First-principles data

orthorhombic magnesium silicon nitride [Pna2_1]
functional: the Bethe-Salpeter equation (on r2SCAN's bands, from G0W0's gap)
computed first bright exciton energy (based on the G0W0 gap): 6.54 eV

hexagonal Sm(OH)3
functional: the Bethe-Salpeter equation (on r2SCAN's bands, from G0W0's gap)
remark: 4f levels left out
computed first bright exciton energy (based on the G0W0 gap): 6.02 eV

Sc4In2O9 [P-1], gap: G0W0
functional: the Bethe-Salpeter equation (on r2SCAN's bands, from G0W0's gap)
computed first bright exciton energy (based on the G0W0 gap): 5.21 eV

Ba2InTaO6 [Fm-3m]
functional: the Bethe-Salpeter equation (on r2SCAN's bands, from G0W0's gap)
computed first bright exciton energy (based on the G0W0 gap): 5.76 eV

MgSnO3 (magnesium metastannate) [R3c], gap: G0W0
functional: the Bethe-Salpeter equation (on r2SCAN's bands, from G0W0's gap)
computed first bright exciton energy (based on the G0W0 gap): 4.74 eV

Na3NdBr6 [R3]
functional: the Bethe-Salpeter equation (on r2SCAN's bands, from G0W0's gap)
remark: 4f levels left out
computed first bright exciton energy (based on the G0W0 gap): 5.91 eV

ZnScGaO4 [R3m]
functional: the Bethe-Salpeter equation (on r2SCAN's bands, from G0W0's gap)
computed first bright exciton energy (based on the G0W0 gap): 4.47 eV

BaPo [Fm-3m]
functional: the Bethe-Salpeter equation (on r2SCAN's bands, from G0W0's gap)
computed first bright exciton energy (based on the G0W0 gap): 3.04 eV

CaNdAlO4 [I4mm]
functional: the Bethe-Salpeter equation (on r2SCAN's bands, from G0W0's gap)
remark: 4f levels left out
computed first bright exciton energy (based on the G0W0 gap): 5.73 eV

C6ON4 [P21/c]
functional: the Bethe-Salpeter equation (on r2SCAN's bands, from G0W0's gap)
computed first bright exciton energy (based on the G0W0 gap): 6.30 eV

hexagonal zinc metatitanate
functional: the Bethe-Salpeter equation (on r2SCAN's bands, from G0W0's gap)
computed first bright exciton energy (based on the G0W0 gap): 4.68 eV

Sr2TaN3 [C2/c]
functional: the Bethe-Salpeter equation (on r2SCAN's bands, from G0W0's gap)
computed first bright exciton energy (based on the G0W0 gap): 3.50 eV

Hf2TiO6 [P4_2/mnm]
functional: the Bethe-Salpeter equation (on r2SCAN's bands, from G0W0's gap)
computed first bright exciton energy (based on the G0W0 gap): 4.44 eV

rock-salt BaO [Fm-3m]
functional: the Bethe-Salpeter equation (on r2SCAN's bands, from G0W0's gap)
computed first bright exciton energy (based on the G0W0 gap): 3.66 eV

SrAl4O7 (strontium dialuminate) [C2/c]
functional: the Bethe-Salpeter equation (on r2SCAN's bands, from G0W0's gap)
computed first bright exciton energy (based on the G0W0 gap): 6.27 eV

K2GeTe4 [P2_1/c]
functional: the Bethe-Salpeter equation (on r2SCAN's bands, from G0W0's gap)
computed first bright exciton energy (based on the G0W0 gap): 2.20 eV